{"compound": "ordered W0.75Mo0.25O2", "space_group": "P-6m2", "method": "r2SCAN", "remark": "doubtful: it includes the strain energy of another functional's geometry", "formation energy [eV per atom]": -2.0}